First-principles data

With DFT-r2SCAN, we obtain for rhombohedral ZnMnSeS [R3m, #160] (absolute temperature 300 K) a κL of 14 W/mK, a lattice contribution to thermal conductivity in the isotopically pure limit of 14 W/mK, a lattice thermal conductivity at a grain size of 100 nm of 6.4 W/mK, a lattice thermal diffusivity of 7.9 mm²/s, a CV of 1.74 MJ/(m³ K) and an anharmonic phonon linewidth as a percentage of phonon frequency (weighted by heat capacity) of 1.5.
With r2SCAN+rVV10, we obtain for tetragonal Al₂TeS₂ [I4₁md, #109] (absolute temperature 600 K) a κL of 2.5 W/mK, a lattice contribution to thermal conductivity in the isotopically pure limit of 2.5 W/mK, a lattice thermal conductivity at a grain size of 100 nm of 1.5 W/mK, a lattice thermal diffusivity of 1.6 mm²/s, a CV of 1.58 MJ/(m³ K) and an anharmonic phonon linewidth as a percentage of phonon frequency (weighted by heat capacity) of 2.4.
With r2SCAN+rVV10, we obtain for rhombohedral GeP [R3m, #160] (absolute temperature 600 K) a κL of 22 W/mK, a lattice contribution to thermal conductivity in the isotopically pure limit of 24 W/mK, a lattice thermal conductivity at a grain size of 100 nm of 11 W/mK, a lattice thermal diffusivity of 12 mm²/s, a CV of 1.83 MJ/(m³ K) and an anharmonic phonon linewidth as a percentage of phonon frequency (weighted by heat capacity) of 0.79.
With r2SCAN+rVV10, we obtain for 2H-MoTe2 [P63/mmc] (at 600 K) a lattice thermal conductivity κL in the a direction of 13 W/mK, a b-direction phonon thermal conductivity kph of 13 W/mK and a lattice thermal conductivity κl in the c direction of 1.2 W/mK.
Calculations on rhombohedral SnNb₂O₆ [R3m, #160] (absolute temperature 300 K) with DFT-r2SCAN yield a lattice thermal conductivity κL in the a direction of 1.2 W/mK, a b-direction phonon thermal conductivity kph of 1.2 W/mK and a lattice thermal conductivity κl in the c direction of 1.0 W/mK.
Calculations on SrBiO2Cl [Cmcm] (at 600 K) with DFT-r2SCAN yield a lattice thermal conductivity κL in the a direction of 1.6 W/mK, a b-direction phonon thermal conductivity kph of 0.52 W/mK and a lattice thermal conductivity κl in the c direction of 2.5 W/mK.
Calculations on trigonal CsKNaSb [P3̄m1, #164] (absolute temperature 300 K) with r2SCAN+rVV10 yield a κL of 0.73 W/mK, a lattice contribution to thermal conductivity in the isotopically pure limit of 0.73 W/mK, a lattice thermal conductivity at a grain size of 100 nm of 0.58 W/mK, a lattice thermal diffusivity of 0.73 mm²/s, a CV of 1.00 MJ/(m³ K) and an anharmonic phonon linewidth as a percentage of phonon frequency (weighted by heat capacity) of 3.5.
Calculations on orthorhombic Mg₃Ta₂O₈ [Cmce, #64] (absolute temperature 300 K) with DFT-r2SCAN yield a lattice thermal conductivity κL in the a direction of 9.1 W/mK, a b-direction phonon thermal conductivity kph of 7.0 W/mK and a lattice thermal conductivity κl in the c direction of 9.0 W/mK.
Calculations on rhombohedral CaAl₂As₂O₇ [R32, #155] (absolute temperature 600 K) with DFT-r2SCAN yield a lattice thermal conductivity κL in the a direction of 3.1 W/mK, a b-direction phonon thermal conductivity kph of 3.1 W/mK and a lattice thermal conductivity κl in the c direction of 2.5 W/mK.
With r2SCAN+U, we obtain for LuTiO3 [Pnma] (at 300 K) a lattice thermal conductivity κL in the a direction of 5.0 W/mK, a b-direction phonon thermal conductivity kph of 4.0 W/mK and a lattice thermal conductivity κl in the c direction of 4.3 W/mK.
Calculations on Nd3CuGeS7 [P63] (at 300 K) with DFT-r2SCAN yield a lattice thermal conductivity κL in the a direction of 2.2 W/mK, a b-direction phonon thermal conductivity kph of 2.2 W/mK and a lattice thermal conductivity κl in the c direction of 2.9 W/mK.
With DFT-r2SCAN, we obtain for monoclinic YSc₃S₆ [P2₁/m, #11] (absolute temperature 300 K) a lattice thermal conductivity κL in the a direction of 1.8 W/mK, a b-direction phonon thermal conductivity kph of 4.7 W/mK and a lattice thermal conductivity κl in the c direction of 2.8 W/mK.
Calculations on monoclinic Sr₂Mn(BO₃)₂ [C2/m, #12] (absolute temperature 600 K) with r2SCAN+U yield a κL of 1.7 W/mK, a lattice contribution to thermal conductivity in the isotopically pure limit of 1.7 W/mK, a lattice thermal conductivity at a grain size of 100 nm of 1.6 W/mK, a lattice thermal diffusivity of 0.55 mm²/s, a CV of 3.06 MJ/(m³ K) and an anharmonic phonon linewidth as a percentage of phonon frequency (weighted by heat capacity) of 6.0.
Calculations on orthorhombic AgPdInO₄ [Imma, #74] (absolute temperature 600 K) with DFT-r2SCAN yield a κL of 2.1 W/mK, a lattice contribution to thermal conductivity in the isotopically pure limit of 2.1 W/mK, a lattice thermal conductivity at a grain size of 100 nm of 1.9 W/mK, a lattice thermal diffusivity of 0.72 mm²/s, a CV of 2.95 MJ/(m³ K) and an anharmonic phonon linewidth as a percentage of phonon frequency (weighted by heat capacity) of 4.0.
With DFT-r2SCAN, we obtain for BaMg3(P2O7)2 [P21/c] (at 300 K) a lattice thermal conductivity κL in the a direction of 3.1 W/mK, a b-direction phonon thermal conductivity kph of 2.4 W/mK and a lattice thermal conductivity κl in the c direction of 3.3 W/mK.
Calculations on rhombohedral CoCr(BO₃)₂ [R3̄, #148] (absolute temperature 600 K) with r2SCAN+U yield a lattice thermal conductivity κL in the a direction of 21 W/mK, a b-direction phonon thermal conductivity kph of 21 W/mK and a lattice thermal conductivity κl in the c direction of 18 W/mK.
With DFT-r2SCAN, we obtain for Cu11V6O26 [P-1] (at 300 K) a lattice thermal conductivity κL in the a direction of 2.0 W/mK, a b-direction phonon thermal conductivity kph of 1.6 W/mK and a lattice thermal conductivity κl in the c direction of 2.5 W/mK.
Calculations on InGa2As3 [Cc] (at 300 K) with r2SCAN+rVV10 yield a κL of 17 W/mK, a lattice contribution to thermal conductivity in the isotopically pure limit of 17 W/mK, a lattice thermal conductivity at a grain size of 100 nm of 6.4 W/mK, a lattice thermal diffusivity of 11 mm²/s, a CV of 1.60 MJ/(m³ K) and an anharmonic phonon linewidth as a percentage of phonon frequency (weighted by heat capacity) of 0.71.
Calculations on MgPdPt2O6 [Cmmm] (at 600 K) with DFT-r2SCAN yield a lattice thermal conductivity κL in the a direction of 12 W/mK, a b-direction phonon thermal conductivity kph of 8.9 W/mK and a lattice thermal conductivity κl in the c direction of 17 W/mK.
With DFT-r2SCAN, we obtain for BaGeTeO6 [P312] (at 300 K) a lattice thermal conductivity κL in the a direction of 10 W/mK, a b-direction phonon thermal conductivity kph of 10 W/mK and a lattice thermal conductivity κl in the c direction of 4.6 W/mK.
Calculations on tetragonal Sr₃Cr₂O₆ [I4/mmm, #139] (absolute temperature 300 K) with r2SCAN+U yield a lattice thermal conductivity κL in the a direction of 6.2 W/mK, a b-direction phonon thermal conductivity kph of 6.2 W/mK and a lattice thermal conductivity κl in the c direction of 3.6 W/mK.
Calculations on monoclinic GeIrTe [P2₁/c, #14] (absolute temperature 600 K) with DFT-r2SCAN yield a lattice thermal conductivity κL in the a direction of 8.5 W/mK, a b-direction phonon thermal conductivity kph of 9.8 W/mK and a lattice thermal conductivity κl in the c direction of 9.4 W/mK.
Calculations on Mg2MnO4 [Cmmm] (at 600 K) with r2SCAN+U yield a lattice thermal conductivity κL in the a direction of 7.0 W/mK, a b-direction phonon thermal conductivity kph of 6.2 W/mK and a lattice thermal conductivity κl in the c direction of 18 W/mK.
Calculations on rhombohedral K₂Nd₂IrO₇ [R3̄c, #167] (absolute temperature 300 K) with DFT-r2SCAN yield a κL of 2.7 W/mK, a lattice contribution to thermal conductivity in the isotopically pure limit of 2.7 W/mK, a lattice thermal conductivity at a grain size of 100 nm of 2.0 W/mK, a lattice thermal diffusivity of 1.2 mm²/s, a CV of 2.31 MJ/(m³ K) and an anharmonic phonon linewidth as a percentage of phonon frequency (weighted by heat capacity) of 3.6.